Calculated properties

Compound	System	Functional	Remark	Result
5-layer stack of WSe2 in AbA BcB CaC BcB CaC stacking	sites lettered from the bottom, anions in capitals	rev-vdW-DF2	not checked against measurements	ΔV (electrostatic potential averaged over atomic sites, layer 2 − layer 1, counted from the bottom) -42.7 mV; ΔV (electrostatic potential averaged over atomic sites, layer 3 − layer 2, counted from the bottom) -51.4 mV; ΔV (electrostatic potential averaged over atomic sites, layer 4 − layer 3, counted from the bottom) 50.0 mV; ΔV (electrostatic potential averaged over atomic sites, layer 5 − layer 4, counted from the bottom) -60.7 mV
5-layer stack of BN in Ab Ba Ac Ba Ab stacking	sites lettered from the bottom, anions in capitals	optB86b-vdW	not checked against measurements	ΔV (electrostatic potential averaged over atomic sites, layer 2 − layer 1, counted from the bottom) 26.1 mV; ΔV (electrostatic potential averaged over atomic sites, layer 3 − layer 2, counted from the bottom) 137.6 mV; ΔV (electrostatic potential averaged over atomic sites, layer 4 − layer 3, counted from the bottom) -137.6 mV; ΔV (electrostatic potential averaged over atomic sites, layer 5 − layer 4, counted from the bottom) -26.1 mV
3-layer MoSe2 slab with the stacking sequence AbA-BaB-AbA	sites lettered from the bottom, anions in capitals	optB86b-vdW	not checked against measurements	ΔV (electrostatic potential averaged over atomic sites, layer 2 − layer 1, counted from the bottom) 8.8 mV; ΔV (electrostatic potential averaged over atomic sites, layer 3 − layer 2, counted from the bottom) -8.8 mV
few-layer WS2 (4 layers, stacking order AbA CaC AbA BaB)	sites lettered from the bottom, anions in capitals	LDA	not checked against measurements	ΔV (electrostatic potential averaged over atomic sites, layer 2 − layer 1, counted from the bottom) 90.4 mV; ΔV (electrostatic potential averaged over atomic sites, layer 3 − layer 2, counted from the bottom) -78.4 mV; ΔV (electrostatic potential averaged over atomic sites, layer 4 − layer 3, counted from the bottom) -12.9 mV
a 3-layer stack of H-MoTe2 in AbA CaC AbA stacking	sites lettered from the bottom, anions in capitals	HSE06 on r2SCAN+rVV10 geometries	not checked against measurements	ΔV (electrostatic potential averaged over atomic sites, layer 2 − layer 1, counted from the bottom) 56.9 mV; ΔV (electrostatic potential averaged over atomic sites, layer 3 − layer 2, counted from the bottom) -56.9 mV
AbA BcB CaC AbA BcB CaC AbA BcB-stacked 8-layer MoS2	sites lettered from the bottom, anions in capitals	rev-vdW-DF2 with spin-orbit coupling	not checked against measurements	ΔV (electrostatic potential averaged over atomic sites, layer 2 − layer 1, counted from the bottom) -53.1 mV; ΔV (electrostatic potential averaged over atomic sites, layer 3 − layer 2, counted from the bottom) -63.2 mV; ΔV (electrostatic potential averaged over atomic sites, layer 4 − layer 3, counted from the bottom) -63.2 mV; ΔV (electrostatic potential averaged over atomic sites, layer 5 − layer 4, counted from the bottom) -63.3 mV; ΔV (electrostatic potential averaged over atomic sites, layer 6 − layer 5, counted from the bottom) -63.2 mV; ΔV (electrostatic potential averaged over atomic sites, layer 7 − layer 6, counted from the bottom) -63.4 mV
stack of α-In2Se3 (fourfold side up), α-In2Se3 (fourfold side down) and α-In2Se3 (fourfold side down) (bottom to top) in AcBbA BaAcB AbBcA stacking	sites lettered from the bottom, anions in capitals	r2SCAN+rVV10	not checked against measurements; rough, as the gap is nearly or fully closed	ΔV (electrostatic potential averaged over atomic sites, layer 2 − layer 1, counted from the bottom) 149.5 mV; areal density of electrons transferred upward from layer 1 to layer 2 -2.99 ×10¹² cm⁻²; ΔV (electrostatic potential averaged over atomic sites, layer 3 − layer 2, counted from the bottom) -1020.5 mV; areal density of electrons transferred upward from layer 2 to layer 3 -8.42 ×10¹² cm⁻²
stack of α-In2Se3-type Ga2Se3 (fourfold side up), α-In2Se3-type Ga2Se3 (fourfold side down) and α-In2Se3-type Ga2Se3 (fourfold side down) (bottom to top) in AcBbA BcCaB CaAbC stacking	sites lettered from the bottom, anions in capitals	HSE06 on r2SCAN+rVV10 geometries	not checked against measurements	ΔV (electrostatic potential averaged over atomic sites, layer 2 − layer 1, counted from the bottom) -6.9 mV; ΔV (electrostatic potential averaged over atomic sites, layer 3 − layer 2, counted from the bottom) -1283.8 mV